Calculated properties

crystal & case & theory & remark & result \\
\hline
the gas-phase insertion WF6 + GeH2 → W(GeH2F)F5 & - & CCSD(T)//ωB97X-D3(BJ) & the same calculation in ωB97M-V missed its lab check on activation energies; its basis overbinds saddles with such heavy atoms, so the barrier is probably too low & transition-state enthalpy at 298 K (relative to the separated reactants, singlet path, step 1 of 2) 19.6 kJ/mol \\
protolysis of Ta(C5H5)(CO)4 with HI in the gas phase, yielding TaI(CO)4 + CpH & - & r2SCAN-D4//ωB97X-D3(BJ) & the same calculation in ωB97M-V missed its lab check on activation energies; DFT didn't confirm the whole path; part of the path wasn't followed, so the barrier may be higher & transition-state enthalpy at 298 K (relative to the separated reactants, singlet path) 120.6 kJ/mol \\
gas-phase reaction Pt(acac)2 + SiCl4 → Pt(acac)Cl + SiCl3OC(CH3)(CHC(CH3)(O)) & acac: acetylacetonate & ωB97M-V//ωB97X-D3(BJ) & not checked against measurements & transition-state enthalpy at 298 K (relative to the separated reactants, singlet path, step 1 of 2) 112.5 kJ/mol \\
gas-phase ligand exchange Rh(EtCp)(cod) + AlCl3 → Rh(cod)Cl + Al(EtCp)Cl2 & cod: 1,5-cyclooctadiene & PW6B95-D3(BJ)//ωB97X-D3(BJ) & not checked against measurements & transition-state enthalpy at 298 K (relative to the separated reactants, singlet path, step 1 of 2) -21.5 kJ/mol \\
the gas-phase silylation Ti(N(CH3)2)4 + SiH2Cl2 → Ti(N(CH3)2)3(SiHCl2) + HN(CH3)2 & - & ωB97M-V//ωB97X-D3(BJ) & not checked against measurements; part of the path wasn't followed, so the barrier may be higher & transition-state enthalpy at 298 K (relative to the separated reactants, singlet path, step 1 of 2) 62.8 kJ/mol \\
gas-phase ligand exchange Sc(Me-amd)Cp2 + Si2H6 → ScHCp2 + CH3NC(CH3)N(CH3)SiH2SiH3 & Me-amd: N,N'-dimethylacetamidinate & PBE0-D3(BJ)//ωB97X-D3(BJ) & not checked against measurements & transition-state enthalpy at 298 K (relative to the separated reactants, singlet path, step 1 of 2) 43.7 kJ/mol \\
gas-phase ligand exchange between WOF4 and In(CH3)3 to form WO(CH3)F3 and In(CH3)2F & - & PBE0-D3(BJ)//ωB97X-D3(BJ) & not checked against measurements & transition-state enthalpy at 298 K (relative to the separated reactants, singlet path, step 1 of 2) -26.1 kJ/mol \\
the gas-phase abstraction MoO2Cl2 + GeH3 → MoO2Cl + GeH3Cl & - & PBE0-D3(BJ)//ωB97X-D3(BJ) & the same calculation in ωB97M-V missed its lab check on activation energies; the saddle lies below the separated products; part of the path wasn't followed, so the barrier may be higher & transition-state enthalpy at 298 K (relative to the separated reactants, doublet path) -18.4 kJ/mol \\
gas-phase ligand exchange Rh(EtCp)(CO)2 + AlH3 → RhH(CO)2 + AlH2(EtCp) & - & PBE0-D3(BJ)//ωB97X-D3(BJ) & not checked against measurements & transition-state enthalpy at 298 K (relative to the separated reactants, singlet path, step 1 of 2) 5.6 kJ/mol \\
gas-phase ligand exchange between WO2Cl2 and BBr3 to form WO2BrCl and BBr2Cl & - & PW6B95-D3(BJ)//ωB97X-D3(BJ) & not checked against measurements & transition-state enthalpy at 298 K (relative to the separated reactants, singlet path, step 2 of 2) 20.1 kJ/mol \\
the gas-phase ligand exchange ReF6 + Al(CH3)2Cl → ReClF5 + Al(CH3)2F & - & PBE0-D3(BJ)//ωB97X-D3(BJ) & not checked against measurements; strong spin-orbit coupling is left out & transition-state enthalpy at 298 K (relative to the separated reactants, doublet path, step 2 of 2) -10.9 kJ/mol \\
gas-phase ligand exchange PtH(MeCp)(CH3)2 + AlH3 → PtH2(MeCp)(CH3) + AlH2(CH3) & - & PBE0-D3(BJ)//ωB97X-D3(BJ) & not checked against measurements & transition-state enthalpy at 298 K (relative to the separated reactants, singlet path, step 1 of 2) 16.2 kJ/mol \\
ligand-exchange reaction RhCl3 + Al(N(CH3)2)3 → Rh(N(CH3)2)Cl2 + Al(N(CH3)2)2Cl in the gas phase & - & PBE0-D3(BJ)//ωB97X-D3(BJ) & not checked against measurements; a ground state's spin is unsure; spin-contaminated & transition-state enthalpy at 298 K (relative to the separated reactants, singlet path, step 2 of 2) -155.7 kJ/mol \\
gas-phase ligand exchange Ir(acac)(cod) + TiCl4 → Ir(cod)Cl + Ti(acac)Cl3 & acac: acetylacetonate, cod: 1,5-cyclooctadiene & ωB97M-V//ωB97X-D3(BJ) & not checked against measurements & transition-state enthalpy at 298 K (relative to the separated reactants, singlet path, step 2 of 2) -3.3 kJ/mol \\
the gas-phase ligand exchange Ir(hfac)(CO)2 + AlCl3 → IrCl(CO)2 + Al(hfac)Cl2 & hfac: hexafluoroacetylacetonate & PW6B95-D3(BJ)//ωB97X-D3(BJ) & not checked against measurements & transition-state enthalpy at 298 K (relative to the separated reactants, singlet path, step 2 of 2) -74.0 kJ/mol \\
gas-phase reaction Hf(CH3O)(MeCp)2(CH3) + cyclo[CH2SiH2CH2SiH2] → Hf(CH2SiH2CH2SiH2OCH3)(MeCp)2(CH3) & second reactant: a molecular model of a carbosilane ring of two Si; surface modeled: a low-k organosilicate & PW6B95-D3(BJ)//ωB97X-D3(BJ) & not checked against measurements; part of the path wasn't followed, so the barrier may be higher & transition-state enthalpy at 298 K (relative to the separated reactants, singlet path) 55.7 kJ/mol \\
the gas-phase ligand exchange Rh(EtCp)(chd) + AlCl3 → Rh(chd)Cl + Al(EtCp)Cl2 & chd: 1,3-cyclohexadiene & ωB97M-V//ωB97X-D3(BJ) & not checked against measurements & transition-state enthalpy at 298 K (relative to the separated reactants, singlet path, step 1 of 2) -19.3 kJ/mol \\
gas-phase ligand exchange MoO2I2 + Al(N(CH3)2)3 → MoO2(N(CH3)2)I + Al(N(CH3)2)2I & - & ωB97M-V//ωB97X-D3(BJ) & not checked against measurements & transition-state enthalpy at 298 K (relative to the separated reactants, singlet path, step 1 of 2) -49.6 kJ/mol \\
vapor-phase exchange reaction of Si(CH3)3(N(CH3)2) with SiCl(CH3)3 producing SiCl(CH3)2(N(CH3)2) and Si(CH3)4 & - & ωB97M-V//ωB97X-D3(BJ) & not checked against measurements & transition-state enthalpy at 298 K (relative to the separated reactants, singlet path, step 1 of 2) 213.9 kJ/mol \\
the gas-phase protolysis Ta(OH)3Br2 + H2O → Ta(OH)4Br + HBr & - & ωB97M-V//ωB97X-D3(BJ) & this method missed its lab check on activation energies & transition-state enthalpy at 298 K (relative to the separated reactants, singlet path, step 2 of 2) -19.6 kJ/mol \\
protonolysis reaction MoO(NH2)2Cl2(g) + NH3(g) → MoO(NH2)3Cl(g) + HCl(g) & - & ωB97M-V//ωB97X-D3(BJ) & this method missed its lab check on activation energies; a lower saddle may exist & transition-state enthalpy at 298 K (relative to the separated reactants, singlet path, step 2 of 2) 38.4 kJ/mol \\
gas-phase oxidative addition Ru(Me-amd)2(CO) + CH4 → RuH(Me-amd)2(CH3)(CO) & Me-amd: N,N'-dimethylacetamidinate & PBE0-D3(BJ)//ωB97X-D3(BJ) & the same calculation in ωB97M-V missed its lab check on activation energies; one step's saddle wasn't found in DFT & transition-state enthalpy at 298 K (relative to the separated reactants, singlet path, step 2 of 2) 105.2 kJ/mol \\
gas-phase ligand exchange TaCp(CO)4 + AlCl3 → TaCl(CO)4 + AlCpCl2 & - & PBE0-D3(BJ)//ωB97X-D3(BJ) & not checked against measurements & transition-state enthalpy at 298 K (relative to the separated reactants, singlet path, step 1 of 2) 55.3 kJ/mol \\
gas-phase protolysis Pt(CH3)2(cod) + PH3 → Pt(CH3)(PH2)(cod) + CH4 & cod: 1,5-cyclooctadiene & ωB97M-V//ωB97X-D3(BJ) & this method missed its lab check on activation energies & transition-state enthalpy at 298 K (relative to the separated reactants, singlet path, step 2 of 2) 101.1 kJ/mol \\
gas-phase ligand exchange Co(EtCp)2 + AlH3 → CoH(EtCp) + AlH2(EtCp) & - & r2SCAN-D4//ωB97X-D3(BJ) & not checked against measurements & transition-state enthalpy at 298 K (relative to the separated reactants, doublet path, step 1 of 2) 15.9 kJ/mol \\
gas-phase ligand exchange Rh(acac)(cod) + AlCl3 → Rh(cod)Cl + Al(acac)Cl2 & acac: acetylacetonate, cod: 1,5-cyclooctadiene & PW6B95-D3(BJ)//ωB97X-D3(BJ) & not checked against measurements; a lower saddle may exist; a far lower saddle may exist & transition-state enthalpy at 298 K (relative to the separated reactants, singlet path, step 1 of 2) -44.7 kJ/mol \\
the gas-phase ligand exchange Ir(EtCp)(cod) + AlH3 → IrH(cod) + AlH2(EtCp) & cod: 1,5-cyclooctadiene & PBE0-D3(BJ)//ωB97X-D3(BJ) & not checked against measurements; one step's saddle wasn't found in DFT & transition-state enthalpy at 298 K (relative to the separated reactants, singlet path, step 1 of 2) 22.6 kJ/mol \\
the gas-phase ligand exchange Ir(Me-amd)(CO)2 + AlCl3 → IrCl(CO)2 + Al(Me-amd)Cl2 & Me-amd: N,N'-dimethylacetamidinate & PBE0-D3(BJ)//ωB97X-D3(BJ) & not checked against measurements & transition-state enthalpy at 298 K (relative to the separated reactants, singlet path, step 1 of 2) -119.8 kJ/mol \\
the gas-phase ligand exchange NbCp(CO)4 + AlCl3 → NbCl(CO)4 + AlCpCl2 & - & PW6B95-D3(BJ)//ωB97X-D3(BJ) & not checked against measurements; one step's saddle wasn't found in DFT & transition-state enthalpy at 298 K (relative to the separated reactants, singlet path, step 1 of 2) 44.6 kJ/mol \\
the gas-phase ligand exchange Cu(P(CH3)3)Cp + Al(CH3)3 → Cu(P(CH3)3)(CH3) + Al(CH3)2Cp & - & PBE0-D3(BJ)//ωB97X-D3(BJ) & not checked against measurements & transition-state enthalpy at 298 K (relative to the separated reactants, singlet path, step 1 of 2) -38.4 kJ/mol \\
gas-phase ligand exchange TiH(N(CH3)2)2Cl + SiH4 → TiH2(N(CH3)2)2 + SiH3Cl & - & PBE0-D3(BJ)//ωB97X-D3(BJ) & not checked against measurements; a lower saddle may exist; one step's saddle wasn't found in DFT & transition-state enthalpy at 298 K (relative to the separated reactants, singlet path, step 1 of 2) 105.5 kJ/mol \\
gas-phase ligand exchange Ru(acac)2(CO)2 + AlH3 → RuH(acac)(CO)2 + AlH2(acac) & acac: acetylacetonate & r2SCAN-D4//ωB97X-D3(BJ) (ωB97X-V for some structures) & not checked against measurements; one step's saddle wasn't found in DFT & transition-state enthalpy at 298 K (relative to the separated reactants, singlet path, step 1 of 2) -45.3 kJ/mol \\